Computed values

At the r2SCAN+rVV10 level, Li4SnS4 (lithium tin sulfide) [I222, No. 23] shows a formation energy of -1.15 eV per atom.
At the PBE level, Rb3Cu8S6 (rubidium copper sulfide) [C2/m, No. 12] shows a formation energy of -0.49 eV per atom.
According to r2SCAN, LiBa2LuSi2 [P-4m2] has a formation energy of -0.53 eV per atom.
According to r2SCAN, Li5SiN3 [C222_1, No. 20] has a formation energy of -0.86 eV per atom.
At the PBE level, CaTaB4 (calcium tantalum boride) [P6/mmm, No. 191] shows a formation energy of -0.55 eV per atom.
At the r2SCAN level, the Y-Ni-Rh compound Y2NiRh [Fm-3m, No. 225] shows a formation energy of -0.59 eV per atom.
According to r2SCAN, Cs4Mo3O10(OH)2 [P1, No. 1] has a formation energy of -2.07 eV per atom.
At the r2SCAN level, Cu9Mg7Al9Te25 (copper magnesium aluminum telluride) [P1, No. 1] shows a formation energy of -0.58 eV per atom.
According to r2SCAN, LaBi2SbO6 [P2/c, No. 13] has a formation energy of -1.95 eV per atom.
According to r2SCAN+rVV10, MgTaO2N [P2_1/m, No. 11] has a formation energy of -2.37 eV per atom.
According to r2SCAN+rVV10, LaPdSb (lanthanum palladium antimonide) [P6_3mc, No. 186] has a formation energy of -1.26 eV per atom.
At the r2SCAN+rVV10 level, ThZr3Te (thorium zirconium telluride) [I4/mmm, No. 139] shows a formation energy of -0.47 eV per atom.